DFT results

Compound; Space group; Case; Functional; Remark; Result
rhombohedral CrPbF6; R-3m; -; r2SCAN meta-GGA; -; "DOS spin polarization near EF 100 %; maximum site-projected spin moment 1.793 μ_B"
cubic Hg4CeSr3; Im-3m; -; DFT (PBEsol); -; "DOS spin polarization near EF 51.07 %; maximum site-projected spin moment 0.943 μ_B; mixing energy relative to CeHg and SrHg in the Pm-3m structure 13 meV atom⁻¹"
cubic SnCoFeCr; F-43m; -; DFT (PBEsol); doubtful: two programs disagree under PBEsol; DOS spin polarization near EF -2.63 %
NbMoSeTe3; P3m1; -3% biaxial strain in the (0001) plane; rVV10; -; "DOS spin polarization near EF -2.17 %; maximum site-projected spin moment 0.250 μ_B; energy difference ΔE with respect to the unstrained lattice 20.66 meV atom⁻¹; average in-plane stress (σxx + σyy)/2 (tensile > 0) -4.475 GPa"
CaHgNi4; F-43m; -; r2SCAN meta-GGA; -; "DOS spin polarization near EF -67.27 %; maximum site-projected spin moment 0.421 μ_B"
tetragonal Pt2PdFe; P4/mmm; uniaxial strain ∥ [110]: +0.75%; HSE06 hybrid DFT; doubtful; DOS spin polarization near EF -34.79 %
CoCuAu8; Cmmm; -; r2SCAN meta-GGA; not the ground state; "DOS spin polarization near EF 0.14 %; maximum site-projected spin moment 1.965 μ_B"
RhCu3; Pmmm; on the lattice of AuCu3; HSE06 hybrid DFT; -; "DOS spin polarization near EF -36.20 %; maximum site-projected spin moment 0.941 μ_B"